Calculated properties

r²SCAN gives monoclinic Cd3NaCsO4 (Cm, no. 8) an electron effective mass m* of 0.27 m_0.